Computed values

At the BEEF-vdW level, HfMoSi (P-62m) shows a ΔHf of -0.63 eV/atom.
According to r2SCAN+D3(BJ)-ATM, MgHg4SSeTe3 (Cm) has a ΔHf of -0.43 eV/atom.
According to PET-MAD-S 1.6 (machine-learned potential), CdGaSbS (R3m) has a ΔHf of -0.51 eV/atom.
According to HSE06 hybrid DFT, tetragonal BeZn₃S₄ (No. 121) (remark: doubtful: it includes the strain energy of another functional's geometry) has a ΔHf of -0.99 eV/atom.
According to PET-OMat-S (machine-learned potential), tetragonal Pb₃HgSe₄ (No. 123) has a ΔHf of -0.42 eV/atom.
At the DFT (PBEsol) level, trigonal NaAgPtH₆ (No. 149) shows a ΔHf of -0.15 eV/atom.
According to r2SCAN meta-GGA, orthorhombic La₂PdCu (No. 38) has a ΔHf of -0.49 eV/atom.
At the r2SCAN+D3(BJ) level, KGeAs (P3m1) shows a ΔHf of -0.40 eV/atom.
At the DFT-LDA level, Ti2ZrAl5 (I4/mmm) shows a ΔHf of -0.50 eV/atom.
At the DFT (PBEsol) level, matlockite-type SrFI shows a ΔHf of -2.98 eV/atom.
According to SOGGA, tetragonal NaCuHgSnSe₄ (No. 82) has a ΔHf of -0.36 eV/atom.
At the r2SCAN meta-GGA level, rhombohedral Ba₂CuZn (No. 160) shows a ΔHf of -0.12 eV/atom.
According to DFT (PBEsol), monoclinic Ba₂SrWO₆ (No. 12) has a ΔHf of -2.83 eV/atom.
At the MACE-MPA-0 (machine-learned potential) level, monoclinic Cu₃AuAg₈ (No. 12) shows a ΔHf of 0.06 eV/atom.
According to r2SCAN meta-GGA, orthorhombic TiZr₂N (No. 71) has a ΔHf of -1.05 eV/atom.
According to DFT (PBEsol), monoclinic Pt₂Ag₅ (No. 12) has a ΔHf of 0.02 eV/atom.
At the HSE06 hybrid DFT level, tetragonal TaCo₃Zn₂ (No. 123) (remark: doubtful: the cell isn't fully relaxed) shows a ΔHf of -0.15 eV/atom.
When SeO2 (tetragonal, P42/mbc) is measured, the formation enthalpy is -225.1 kJ/mol (298 K). At the SevenNet-0+D3(BJ) (machine-learned potential) level, β-selenium dioxide shows a ΔHf of -0.77 eV/atom.
At the HSE06 hybrid DFT level, Ba2SiAl (R3m) shows a ΔHf of -0.34 eV/atom.
According to rMS-RPBEl, AlZn3 (R-3m) has a ΔHf of 0.02 eV/atom.
At the PET-MAD-S 1.6 (machine-learned potential) level, MoZn2 (R-3m) shows a ΔHf of 0.13 eV/atom.
At the r2SCAN meta-GGA level, rhombohedral In₃Al₂P₄As (No. 160) shows a ΔHf of -0.49 eV/atom.
According to MACE-MPA-0+D3(BJ) (machine-learned potential), Sr3CaSO3 (Amm2) has a ΔHf of -2.76 eV/atom.
At the r2SCAN+D4+SOC level, hexagonal CsAcTe₂ (No. 194) shows a ΔHf of -1.77 eV/atom.